Relaxed structures from a DFT study of Ti on Si's site in Si2N2O (Cmc21)

They can include metastable forms and reference structures, such as a clean host or a free molecule. Learned potentials proposed many of the starting structures, and made any amorphous part.

A periodic cell (N64O32Si63Ti, charge -3, net moment 1 μB), relaxed in HSE06:
160
Lattice="4.4423 8.2515 -9.7118 -4.4423 -8.2515 -9.7118 -13.327 -2.7505 0" pbc="T T T"
N -1.852 -0.73 -18.651
Si -11.76 -3.572 -17.01
Si -1.572 -0.859 -17.01
Si -10.456 -0.843 -17.028
Si -7.326 -0.831 -16.995
O -8.884 -1.201 -16.773
O -13.319 -3.88 -16.672
N -2.053 0.615 -16.253
N -11.369 -2.069 -16.243
N -6.385 -2.059 -16.228
N -2.481 -2.111 -16.221
N -7.024 0.691 -16.24
Si -10.468 -4.67 -14.574
Si -7.324 -4.672 -14.553
Si -11.778 -1.925 -14.589
Si -6.015 -1.931 -14.552
Si -2.866 -1.941 -14.566
Si -10.457 0.819 -14.559
Si -7.32 0.824 -14.55
Si -1.615 0.822 -14.61
O -0.029 1.128 -14.382
O -8.897 -4.336 -14.324
O -4.441 -1.625 -14.322
O -8.887 1.12 -14.263
N -10.844 -6.169 -13.814
N -11.395 -3.426 -13.817
N -6.403 -3.428 -13.792
N -2.494 -3.442 -13.795
N -10.862 -0.687 -13.811
N -6.922 -0.681 -13.796
N -1.971 -0.681 -13.807
N -6.382 2.072 -13.819
N -2.479 2.082 -13.817
Si -11.774 -3.579 -12.151
Si -2.863 1.942 -12.16
Si -1.557 4.689 -12.16
Si -7.276 -6.363 -12.123
Si -10.441 -6.332 -12.149
Si -6.046 -3.591 -12.101
Si -2.881 -3.594 -12.125
Si -10.466 -0.826 -12.144
Si -7.303 -0.84 -12.117
Si -1.6 -0.824 -12.14
Si -6.011 1.919 -12.141
Si 1.589 4.705 -12.134
O -8.876 -6.657 -11.933
O -13.35 -3.878 -11.905
O -4.458 -3.907 -11.901
O -8.89 -1.145 -11.921
O -4.434 1.607 -11.917
O 0.016 4.372 -11.892
N -15.278 -7.581 -11.377
N -11.347 -7.568 -11.368
N -10.882 -4.836 -11.392
N -6.995 -4.824 -11.391
N -11.39 -2.072 -11.387
N -2.503 -2.077 -11.374
N -10.834 0.68 -11.388
N -6.929 0.675 -11.382
N -1.973 0.681 -11.381
N -6.367 3.419 -11.387
N -2.47 3.436 -11.384
N 1.984 6.201 -11.384
N -6.4 -2.079 -11.348
Si -16.374 -10.173 -9.724
Si -14.889 -7.456 -9.702
Si -11.73 -7.415 -9.708
Si -7.473 -4.673 -9.718
Si -10.501 -4.632 -9.726
Si -11.783 -1.911 -9.718
Si -2.875 -1.936 -9.695
Si -10.459 0.829 -9.714
Si -7.301 0.799 -9.698
Si -1.597 0.836 -9.712
Si -6.013 3.581 -9.708
Si -2.86 3.591 -9.718
Si -1.534 6.34 -9.712
Si 1.639 6.373 -9.698
O -8.992 -4.083 -9.598
Si -6.032 -1.99 -9.638
O -13.307 -7.107 -9.482
Ti -5.637 -7.098 -9.528
O -4.445 -1.643 -9.457
O -8.882 1.131 -9.486
O -0.027 1.182 -9.497
O -4.429 3.893 -9.487
O 0.035 6.644 -9.475
N -15.248 -8.96 -8.977
N -7.435 -6.167 -8.959
N -6.372 -3.534 -9.005
N -11.468 -3.428 -8.965
N -10.855 -0.68 -8.962
N -6.377 2.057 -8.964
N -1.944 4.836 -8.951
N 1.936 4.804 -8.963
N -11.344 -8.918 -8.943
N -10.815 -6.155 -8.946
N -2.451 -3.429 -8.943
N -6.943 -0.701 -8.949
N -1.96 -0.669 -8.95
N -2.5 2.084 -8.947
N -6.914 4.805 -8.948
O -4.935 -5.691 -8.381
Si -5.625 -4.395 -7.679
Si -7.465 -6.388 -7.3
Si -10.507 -6.325 -7.258
Si -11.773 -3.558 -7.282
Si -2.806 -3.561 -7.263
Si -10.457 -0.821 -7.291
Si -1.578 -0.801 -7.272
Si -6.035 1.928 -7.282
Si -2.884 1.94 -7.273
Si -1.578 4.685 -7.279
Si 1.569 4.664 -7.292
Si -7.286 -0.865 -7.246
O -8.901 -1.105 -7.076
O -13.337 -3.86 -7.03
O -4.453 1.616 -7.04
O -0.01 4.35 -7.044
O -4.365 -3.721 -6.917
O -8.997 -6.687 -6.819
N -6.837 -4.95 -6.553
N -15.217 -7.577 -6.528
N -10.869 -4.809 -6.534
N -11.376 -2.063 -6.531
N -2.429 -2.061 -6.508
N -6.415 -2.025 -6.512
N -10.857 0.67 -6.519
N -6.986 0.726 -6.543
N -1.952 0.705 -6.524
N -6.382 3.445 -6.531
N -2.512 3.453 -6.524
Si -10.419 -4.673 -4.877
Si -7.238 -4.656 -4.932
Si -11.738 -1.927 -4.852
Si -6.007 -1.925 -4.94
Si -10.454 0.82 -4.851
Si -7.306 0.818 -4.863
Si -2.865 -1.917 -4.848
Si -1.571 0.828 -4.839
O -8.839 -4.371 -4.712
O -4.425 -1.608 -4.59
O -8.886 1.143 -4.606
O 0.013 1.144 -4.633
N -11.333 -3.434 -4.114
N -6.374 -3.424 -4.103
N -2.483 -3.434 -4.098
N -10.821 -0.684 -4.094
N -6.889 -0.657 -4.081
N -1.919 -0.691 -4.111
N -2.504 2.076 -4.115
Si -11.72 -3.58 -2.436
Si -10.439 -0.847 -2.415
Si -7.277 -0.815 -2.435
Si -1.527 -0.781 -2.417
O -13.283 -3.946 -2.242
O -8.853 -1.111 -2.192
N -1.818 0.731 -1.75
N -11.311 -2.107 -1.685
N -6.377 -2.067 -1.663

A periodic cell (N64O32Si63Ti), relaxed in HSE06:
160
Lattice="4.4423 8.2515 -9.7118 -4.4423 -8.2515 -9.7118 -13.327 -2.7505 0" pbc="T T T"
N -1.924 -0.712 -18.714
Si -11.748 -3.574 -16.987
Si -1.571 -0.856 -17.04
Si -10.435 -0.825 -17.004
Si -7.293 -0.824 -16.996
O -8.864 -1.139 -16.77
O -13.324 -3.879 -16.746
N -1.969 0.666 -16.367
N -2.486 -2.088 -16.252
N -11.329 -2.077 -16.235
N -6.384 -2.07 -16.234
N -6.913 0.676 -16.234
Si -10.447 -4.684 -14.569
Si -7.305 -4.674 -14.567
Si -2.872 -1.957 -14.576
Si -11.62 -1.903 -14.553
Si -6.013 -1.92 -14.564
Si -10.396 0.843 -14.571
Si -7.278 0.843 -14.563
Ti -1.528 0.902 -14.574
O -8.877 -4.361 -14.333
O -4.438 -1.609 -14.336
O -8.837 1.229 -14.344
O 0.183 1.28 -14.246
N -10.837 -6.183 -13.812
N -2.512 -3.466 -13.819
N -11.343 -3.43 -13.807
N -6.388 -3.427 -13.811
N -10.663 -0.684 -13.817
N -6.933 -0.673 -13.803
N -1.951 -0.75 -13.787
N -6.338 2.078 -13.806
N -2.643 2.163 -13.752
Si 1.572 4.657 -12.154
Si -10.462 -6.327 -12.14
Si -7.318 -6.325 -12.144
Si -11.75 -3.569 -12.143
Si -6.006 -3.576 -12.142
Si -2.868 -3.59 -12.14
Si -10.406 -0.829 -12.126
Si -7.293 -0.825 -12.127
Si -1.58 -0.838 -12.123
Si -6.021 1.936 -12.12
Si -2.915 1.951 -12.089
Si -1.575 4.674 -12.135
O -8.89 -6.642 -11.901
O -13.324 -3.875 -11.894
O -4.439 -3.912 -11.896
O -0.001 4.336 -11.919
O -8.85 -1.165 -11.829
O -4.468 1.609 -11.793
N -15.269 -7.579 -11.386
N -11.382 -7.571 -11.386
N -10.841 -4.821 -11.386
N -6.944 -4.811 -11.397
N -11.362 -2.063 -11.392
N -6.359 -2.065 -11.383
N -2.489 -2.088 -11.369
N -10.819 0.677 -11.389
N -6.948 0.691 -11.382
N -1.963 0.687 -11.39
N -6.403 3.443 -11.376
N 1.932 6.169 -11.405
N -2.497 3.45 -11.35
Si -16.206 -10.172 -9.709
Si -14.896 -7.428 -9.714
Si -11.753 -7.423 -9.715
Si -6.021 -7.429 -9.723
Si -10.464 -4.668 -9.717
Si -7.322 -4.663 -9.729
Si -11.757 -1.92 -9.723
Si -6.006 -1.926 -9.706
Si -2.867 -1.932 -9.702
Si -10.455 0.82 -9.714
Si -7.315 0.827 -9.708
Si -1.577 0.833 -9.715
Si -6.022 3.584 -9.704
Si -2.876 3.592 -9.687
Si -1.566 6.332 -9.709
Si 1.571 6.31 -9.733
O -13.325 -7.113 -9.471
O -4.452 -7.095 -9.474
O -8.892 -4.34 -9.48
O -4.437 -1.614 -9.452
O -8.886 1.142 -9.46
O -0.003 1.152 -9.49
O -4.451 3.904 -9.451
O 0.006 6.643 -9.47
N -15.277 -8.933 -8.956
N -11.362 -8.923 -8.954
N -10.841 -6.174 -8.96
N -6.957 -6.176 -8.99
N -11.389 -3.428 -8.962
N -6.393 -3.434 -8.954
N -10.833 -0.686 -8.959
N -6.929 -0.681 -8.956
N -1.953 -0.676 -8.959
N -6.398 2.073 -8.954
N -6.947 4.825 -8.95
N 1.942 4.807 -8.966
N -2.486 -3.437 -8.949
N -2.495 2.076 -8.95
N -1.951 4.833 -8.942
Si -10.471 -6.319 -7.289
Si -7.334 -6.315 -7.324
Si -11.771 -3.576 -7.292
Si -6.006 -3.586 -7.282
Si -2.861 -3.589 -7.279
Si -10.455 -0.84 -7.289
Si -7.31 -0.834 -7.285
Si -1.584 -0.826 -7.287
Si -6.019 1.92 -7.284
Si -2.874 1.924 -7.281
Si -1.568 4.675 -7.276
Si 1.573 4.658 -7.293
O -8.898 -6.614 -7.054
O -13.34 -3.889 -7.051
O -8.882 -1.16 -7.051
O -4.434 -3.912 -7.046
O -4.447 1.606 -7.043
O 0.002 4.345 -7.044
N -15.25 -7.573 -6.525
N -10.871 -4.826 -6.528
N -6.923 -4.834 -6.516
N -11.382 -2.076 -6.529
N -6.385 -2.076 -6.526
N -2.496 -2.076 -6.53
N -10.831 0.666 -6.534
N -6.938 0.674 -6.528
N -1.961 0.677 -6.526
N -6.394 3.424 -6.525
N -2.49 3.43 -6.526
Si -10.481 -4.653 -4.863
Si -7.37 -4.614 -4.855
Si -11.767 -1.926 -4.858
Si -6.009 -1.917 -4.854
Si -2.864 -1.933 -4.857
Si -10.458 0.808 -4.86
Si -7.315 0.826 -4.857
Si -1.577 0.826 -4.858
O -8.93 -4.223 -4.686
O -4.435 -1.615 -4.612
O -8.889 1.139 -4.618
O -0.008 1.164 -4.627
N -11.425 -3.437 -4.097
N -6.405 -3.413 -4.092
N -2.481 -3.446 -4.109
N -10.827 -0.699 -4.102
N -6.931 -0.676 -4.099
N -1.944 -0.686 -4.105
N -2.497 2.069 -4.102
Si -11.776 -3.574 -2.421
Si -10.454 -0.837 -2.428
Si -7.309 -0.83 -2.428
Si -1.584 -0.832 -2.431
O -13.343 -3.899 -2.167
O -8.881 -1.157 -2.189
N -11.387 -2.069 -1.669
N -6.38 -2.066 -1.669
N -1.958 0.68 -1.682

A periodic cell (N64O32Si63Ti), relaxed in HSE06:
160
Lattice="4.4423 8.2515 -9.7118 -4.4423 -8.2515 -9.7118 -13.327 -2.7505 0" pbc="T T T"
N -1.949 -0.68 -18.67
Si -11.758 -3.572 -17.001
Si -10.445 -0.823 -16.999
Si -7.308 -0.837 -16.998
Si -1.575 -0.823 -16.998
O -13.329 -3.889 -16.759
O -8.878 -1.159 -16.753
N -11.383 -2.058 -16.254
N -6.381 -2.076 -16.243
N -2.494 -2.068 -16.243
N -6.929 0.665 -16.227
N -1.954 0.683 -16.243
Si -10.461 -4.675 -14.581
Si -7.319 -4.668 -14.567
Si -11.761 -1.909 -14.586
Si -6.009 -1.924 -14.571
Si -2.865 -1.919 -14.572
Si -10.446 0.827 -14.563
Si -7.307 0.821 -14.56
Si -1.577 0.836 -14.574
O -8.891 -4.342 -14.331
O -4.438 -1.609 -14.328
O -8.876 1.139 -14.309
O -0.005 1.164 -14.337
N -10.806 -6.21 -13.86
N -11.397 -3.423 -13.847
N -6.389 -3.429 -13.814
N -2.475 -3.419 -13.812
N -10.833 -0.681 -13.811
N -6.925 -0.684 -13.807
N -1.953 -0.67 -13.818
N -6.392 2.077 -13.817
N -2.502 2.076 -13.82
Si -10.453 -6.355 -12.186
Si -11.773 -3.562 -12.181
Si -7.302 -6.322 -12.133
Si -5.99 -3.573 -12.149
Si -2.848 -3.572 -12.141
Si -10.446 -0.833 -12.139
Si -7.3 -0.835 -12.136
Si -1.584 -0.815 -12.147
Si -6.024 1.928 -12.144
Si -2.883 1.928 -12.149
Si -1.567 4.664 -12.146
Si 1.577 4.669 -12.142
O -8.879 -6.627 -11.892
O -13.337 -3.862 -11.911
O -4.419 -3.887 -11.915
O -8.874 -1.159 -11.903
O -4.453 1.615 -11.908
O 0.006 4.344 -11.908
N -10.851 -4.832 -11.513
N -15.266 -7.568 -11.38
N -11.368 -7.587 -11.397
N -6.884 -4.825 -11.381
N -11.363 -2.081 -11.373
N -6.363 -2.07 -11.382
N -2.468 -2.072 -11.379
N -10.824 0.677 -11.384
N -6.935 0.678 -11.387
N -1.984 0.678 -11.386
N -6.4 3.43 -11.384
N -2.495 3.427 -11.386
N 1.95 6.178 -11.386
Si -16.187 -10.172 -9.713
Si -11.754 -7.455 -9.722
Si -14.895 -7.418 -9.71
Si -6.002 -7.431 -9.714
Si -7.175 -4.651 -9.698
Ti -10.41 -4.596 -9.72
Si -11.81 -1.861 -9.713
Si -5.951 -1.905 -9.717
Si -2.833 -1.905 -9.708
Si -10.449 0.836 -9.711
Si -7.303 0.82 -9.715
Si -1.594 0.851 -9.721
Si -6.017 3.579 -9.715
Si -2.88 3.578 -9.716
Si -1.571 6.312 -9.718
Si 1.572 6.33 -9.715
O -13.32 -7.107 -9.481
O -4.432 -7.108 -9.479
O -4.392 -1.519 -9.49
O -8.874 1.139 -9.469
O -0.043 1.28 -9.543
O -4.448 3.917 -9.484
O -0.001 6.643 -9.475
O -8.699 -4.218 -9.392
N -11.394 -8.964 -8.965
N -15.27 -8.926 -8.957
N -6.898 -6.178 -8.953
N -6.217 -3.432 -8.962
N -6.92 -0.693 -8.967
N -1.893 -0.67 -8.952
N -6.384 2.067 -8.962
N -2.538 2.066 -8.955
N -6.936 4.822 -8.959
N -1.939 4.805 -8.959
N 1.957 4.828 -8.956
N -10.833 -6.248 -8.933
N -2.488 -3.421 -8.949
N -11.525 -3.336 -8.897
N -10.844 -0.66 -8.95
Si -10.461 -6.336 -7.268
Si -7.305 -6.317 -7.289
Si -5.961 -3.576 -7.272
Si -2.848 -3.573 -7.272
Si -10.457 -0.825 -7.281
Si -7.31 -0.842 -7.299
Si -1.576 -0.811 -7.266
Si -6.024 1.922 -7.288
Si -2.888 1.929 -7.279
Si -1.566 4.666 -7.286
Si 1.578 4.674 -7.285
Si -11.797 -3.547 -7.234
O -8.883 -1.163 -7.064
O -8.879 -6.623 -7.04
O -4.405 -3.913 -6.975
O -4.456 1.605 -7.024
O 0.007 4.346 -7.046
O -13.35 -3.889 -6.938
N -6.95 0.671 -6.55
N -15.241 -7.564 -6.529
N -10.845 -4.812 -6.535
N -6.917 -4.811 -6.538
N -6.374 -2.071 -6.534
N -2.503 -2.057 -6.528
N -11.379 -2.048 -6.495
N -10.82 0.687 -6.526
N -1.958 0.695 -6.522
N -6.397 3.433 -6.539
N -2.5 3.434 -6.527
Si -10.459 -4.665 -4.861
Si -7.312 -4.668 -4.869
Si -6.01 -1.928 -4.86
Si -2.87 -1.921 -4.853
Si -10.448 0.834 -4.855
Si -7.311 0.812 -4.879
Si -11.758 -1.906 -4.833
Si -1.577 0.836 -4.85
O -8.885 -4.347 -4.636
O -4.441 -1.606 -4.605
O -8.875 1.145 -4.616
O -0.006 1.156 -4.597
N -11.376 -3.423 -4.095
N -6.388 -3.434 -4.105
N -2.484 -3.429 -4.101
N -10.833 -0.665 -4.087
N -6.94 -0.691 -4.112
N -1.952 -0.674 -4.099
N -2.501 2.077 -4.096
Si -11.756 -3.575 -2.426
Si -10.45 -0.824 -2.422
Si -7.309 -0.841 -2.438
Si -1.574 -0.828 -2.43
O -13.328 -3.892 -2.189
O -8.88 -1.154 -2.189
N -11.372 -2.068 -1.671
N -6.385 -2.081 -1.679
N -1.949 0.676 -1.67

A periodic cell (N64O32Si63Ti, charge -2, net moment 2 μB), relaxed in HSE06:
160
Lattice="4.4423 8.2515 -9.7118 -4.4423 -8.2515 -9.7118 -13.327 -2.7505 0" pbc="T T T"
N -1.844 -0.736 -18.657
Si -11.762 -3.573 -16.978
Si -1.581 -0.868 -17.009
Si -10.434 -0.831 -16.99
Si -7.31 -0.831 -16.994
O -8.872 -1.211 -16.779
O -13.322 -3.874 -16.681
N -2.056 0.607 -16.257
N -11.368 -2.061 -16.243
N -6.378 -2.059 -16.228
N -2.485 -2.116 -16.224
N -7.026 0.692 -16.238
Si -10.466 -4.67 -14.568
Si -7.325 -4.668 -14.556
Si -11.779 -1.919 -14.58
Si -2.869 -1.938 -14.567
Si -1.616 0.822 -14.61
Si -6.013 -1.93 -14.55
Si -10.451 0.828 -14.548
Si -7.318 0.827 -14.547
O -0.03 1.134 -14.394
O -8.898 -4.334 -14.32
O -4.441 -1.619 -14.319
O -8.883 1.129 -14.253
N -10.847 -6.171 -13.816
N -11.399 -3.425 -13.819
N -6.402 -3.428 -13.792
N -2.5 -3.44 -13.797
N -10.857 -0.683 -13.812
N -6.921 -0.678 -13.795
N -1.967 -0.681 -13.812
N -6.38 2.08 -13.819
N -2.483 2.083 -13.824
Si -10.445 -6.333 -12.151
Si -11.776 -3.579 -12.15
Si -2.865 1.946 -12.164
Si -1.56 4.687 -12.164
Si -7.286 -6.361 -12.135
Si -6.048 -3.592 -12.103
Si -2.89 -3.584 -12.13
Si -10.465 -0.827 -12.142
Si -7.303 -0.842 -12.116
Si -1.599 -0.82 -12.142
Si -6.012 1.916 -12.143
Si 1.582 4.701 -12.135
O -8.88 -6.665 -11.932
O -13.351 -3.881 -11.904
O -4.46 -3.917 -11.895
O -8.89 -1.146 -11.918
O -4.437 1.616 -11.913
O 0.011 4.37 -11.89
N -15.277 -7.573 -11.376
N -11.354 -7.57 -11.372
N -10.879 -4.835 -11.394
N -6.999 -4.829 -11.394
N -11.394 -2.071 -11.39
N -2.508 -2.073 -11.376
N -10.835 0.681 -11.39
N -6.93 0.675 -11.38
N -1.975 0.686 -11.386
N -6.375 3.423 -11.384
N -2.482 3.441 -11.386
N 1.98 6.2 -11.388
N -6.402 -2.083 -11.345
Si -16.133 -10.188 -9.717
Si -14.872 -7.418 -9.713
Si -11.717 -7.416 -9.709
Si -7.476 -4.673 -9.728
Si -10.506 -4.631 -9.726
Si -11.79 -1.908 -9.721
Si -2.878 -1.926 -9.698
Si -10.461 0.825 -9.717
Si -7.308 0.788 -9.698
Si -1.602 0.843 -9.717
Si -6.011 3.553 -9.711
Si -2.867 3.596 -9.719
Si -1.533 6.338 -9.715
Si 1.635 6.364 -9.703
O -8.991 -4.097 -9.581
Si -6.03 -1.999 -9.636
O -13.297 -7.109 -9.478
Ti -5.709 -7.107 -9.537
O -4.447 -1.651 -9.45
O -8.884 1.129 -9.485
O -0.032 1.187 -9.497
O -4.444 3.909 -9.48
O 0.036 6.646 -9.475
N -15.226 -8.938 -8.961
N -7.42 -6.181 -8.964
N -6.355 -3.558 -9.015
N -11.474 -3.427 -8.968
N -10.856 -0.682 -8.965
N -1.965 -0.663 -8.953
N -6.39 2.055 -8.958
N -2.513 2.088 -8.952
N -1.951 4.838 -8.952
N 1.935 4.803 -8.966
N -11.339 -8.918 -8.943
N -10.813 -6.155 -8.947
N -2.443 -3.422 -8.943
N -6.946 -0.71 -8.949
N -6.932 4.805 -8.944
O -4.901 -5.739 -8.452
Si -5.6 -4.439 -7.713
Si -7.472 -6.4 -7.292
Si -10.517 -6.32 -7.258
Si -11.782 -3.557 -7.286
Si -2.793 -3.554 -7.262
Si -10.456 -0.824 -7.295
Si -1.584 -0.795 -7.276
Si -6.038 1.921 -7.275
Si -2.889 1.943 -7.276
Si -1.579 4.683 -7.281
Si 1.564 4.658 -7.296
Si -7.287 -0.871 -7.244
O -8.902 -1.113 -7.072
O -13.345 -3.861 -7.03
O -4.457 1.615 -7.041
O -0.013 4.342 -7.049
O -4.349 -3.773 -6.941
O -9.003 -6.679 -6.825
N -6.809 -4.971 -6.571
N -15.197 -7.565 -6.525
N -10.88 -4.806 -6.533
N -11.38 -2.064 -6.533
N -2.442 -2.054 -6.511
N -6.406 -2.027 -6.517
N -10.856 0.668 -6.523
N -6.994 0.724 -6.542
N -1.954 0.71 -6.527
N -6.378 3.448 -6.532
N -2.519 3.456 -6.527
Si -10.411 -4.669 -4.883
Si -7.225 -4.656 -4.949
Si -11.742 -1.924 -4.859
Si -6.009 -1.924 -4.943
Si -10.458 0.828 -4.859
Si -7.313 0.816 -4.862
Si -2.874 -1.914 -4.849
Si -1.574 0.83 -4.844
O -8.83 -4.367 -4.745
O -4.43 -1.603 -4.586
O -8.892 1.143 -4.6
O 0.012 1.138 -4.626
N -11.321 -3.423 -4.105
N -6.37 -3.427 -4.11
N -2.489 -3.431 -4.1
N -10.831 -0.678 -4.097
N -6.902 -0.662 -4.082
N -1.922 -0.689 -4.114
N -2.506 2.078 -4.12
Si -11.731 -3.592 -2.444
Si -10.431 -0.818 -2.436
Si -7.279 -0.819 -2.436
Si -1.54 -0.783 -2.424
O -13.29 -3.928 -2.227
O -8.863 -1.124 -2.182
N -1.818 0.735 -1.755
N -11.33 -2.086 -1.68
N -6.38 -2.068 -1.664

A periodic cell (N64O32Si63Ti, charge -3, net moment 3 μB), relaxed in HSE06:
160
Lattice="4.4423 8.2515 -9.7118 -4.4423 -8.2515 -9.7118 -13.327 -2.7505 0" pbc="T T T"
N -1.972 -0.669 -18.673
Si -11.764 -3.569 -16.991
Si -10.439 -0.824 -16.996
Si -7.307 -0.838 -17.005
Si -1.589 -0.815 -17.003
O -13.342 -3.877 -16.766
O -8.88 -1.171 -16.735
N -11.395 -2.048 -16.258
N -1.971 0.687 -16.253
N -6.383 -2.087 -16.246
N -2.494 -2.071 -16.247
N -6.907 0.645 -16.217
Si -10.484 -4.686 -14.553
Si -7.335 -4.666 -14.564
Si -11.773 -1.91 -14.583
Si -6.009 -1.929 -14.576
Si -2.858 -1.922 -14.575
Si -10.43 0.824 -14.561
Si -7.291 0.811 -14.568
Si -1.585 0.841 -14.587
O -0.019 1.193 -14.358
O -8.904 -4.331 -14.348
O -4.433 -1.624 -14.332
O -8.862 1.125 -14.295
N -10.775 -6.254 -13.894
N -11.431 -3.419 -13.865
N -6.396 -3.429 -13.814
N -2.458 -3.419 -13.815
N -10.835 -0.678 -13.815
N -6.911 -0.69 -13.797
N -1.954 -0.667 -13.826
N -6.397 2.077 -13.813
N -2.519 2.072 -13.827
Si -10.465 -6.337 -12.175
Si -11.736 -3.587 -12.155
Si -1.568 -0.81 -12.152
Si -2.896 1.921 -12.157
Si -1.567 4.65 -12.152
Si -7.321 -6.313 -12.119
Si -5.988 -3.58 -12.15
Si -2.834 -3.572 -12.143
Si -10.454 -0.841 -12.135
Si -7.294 -0.847 -12.129
Si -6.039 1.929 -12.146
Si 1.584 4.669 -12.146
O -8.877 -6.674 -11.911
O -4.409 -3.879 -11.937
O -13.334 -3.814 -11.915
O -8.871 -1.154 -11.913
O -4.467 1.629 -11.907
O 0.01 4.336 -11.926
N -10.835 -4.843 -11.615
N -15.274 -7.578 -11.377
N -11.373 -7.611 -11.414
N -6.868 -4.825 -11.37
N -11.38 -2.058 -11.384
N -6.338 -2.071 -11.377
N -2.437 -2.081 -11.38
N -10.808 0.689 -11.389
N -6.931 0.67 -11.382
N -2.024 0.664 -11.387
N -6.42 3.425 -11.375
N -2.494 3.414 -11.388
N 1.938 6.184 -11.388
Si -16.197 -10.172 -9.705
Si -11.724 -7.457 -9.721
Si -14.886 -7.419 -9.709
Si -6.02 -7.414 -9.711
Si -7.127 -4.579 -9.67
Ti -10.264 -4.483 -9.662
Si -11.862 -1.863 -9.717
Si -5.881 -1.906 -9.717
Si -2.788 -1.884 -9.707
Si -10.448 0.827 -9.71
Si -7.295 0.801 -9.709
Si -1.584 0.875 -9.732
Si -6.028 3.575 -9.71
Si -2.89 3.567 -9.718
Si -1.593 6.295 -9.72
Si 1.559 6.332 -9.717
O -0.078 1.439 -9.646
O -13.32 -7.135 -9.501
O -4.442 -7.113 -9.468
O -4.337 -1.429 -9.524
O -8.867 1.115 -9.46
O -4.458 3.925 -9.496
O -0.017 6.625 -9.476
O -8.483 -3.91 -9.268
N -11.451 -9.024 -8.98
N -15.281 -8.924 -8.951
N -6.908 -6.156 -8.958
N -5.988 -3.457 -8.98
N -10.865 -0.652 -8.954
N -6.891 -0.715 -8.971
N -6.386 2.062 -8.958
N -2.577 2.052 -8.956
N -6.943 4.82 -8.952
N -1.933 4.777 -8.963
N 1.967 4.835 -8.959
N -10.785 -6.363 -8.94
N -2.483 -3.412 -8.945
N -11.734 -3.281 -8.883
N -1.831 -0.657 -8.947
Si -10.473 -6.328 -7.328
Si -7.327 -6.298 -7.299
Si -5.901 -3.585 -7.276
Si -2.825 -3.565 -7.264
Si -11.832 -3.547 -7.265
Si -7.31 -0.865 -7.312
Si -10.468 -0.845 -7.294
Si -6.039 1.92 -7.277
Si -2.905 1.929 -7.277
Si -1.567 4.657 -7.288
Si 1.584 4.666 -7.289
Si -1.553 -0.798 -7.25
O -8.885 -1.166 -7.081
O -8.882 -6.579 -6.976
O -4.47 1.608 -7.01
O 0.01 4.341 -7.048
O -4.361 -3.92 -6.889
O -13.368 -3.876 -6.801
N -6.959 0.651 -6.565
N -15.21 -7.555 -6.531
N -10.889 -4.821 -6.541
N -6.878 -4.809 -6.544
N -11.369 -2.054 -6.478
N -6.361 -2.084 -6.545
N -2.507 -2.042 -6.532
N -10.816 0.68 -6.53
N -1.972 0.706 -6.515
N -6.416 3.429 -6.531
N -2.505 3.432 -6.526
Si -10.476 -4.672 -4.89
Si -7.32 -4.672 -4.888
Si -6.014 -1.944 -4.866
Si -2.87 -1.918 -4.856
Si -10.442 0.823 -4.86
Si -7.301 0.794 -4.886
Si -11.759 -1.914 -4.833
Si -1.583 0.848 -4.844
O -8.893 -4.349 -4.667
O -4.445 -1.625 -4.602
O -8.87 1.126 -4.622
O -0.009 1.153 -4.585
N -11.371 -3.426 -4.086
N -6.393 -3.449 -4.109
N -2.467 -3.423 -4.104
N -10.844 -0.665 -4.081
N -6.954 -0.719 -4.125
N -1.968 -0.664 -4.095
N -2.503 2.088 -4.088
Si -11.764 -3.577 -2.427
Si -10.453 -0.831 -2.42
Si -7.312 -0.847 -2.442
Si -1.584 -0.818 -2.427
O -13.339 -3.895 -2.191
O -8.887 -1.181 -2.201
N -11.382 -2.072 -1.664
N -6.393 -2.103 -1.686
N -1.947 0.684 -1.669
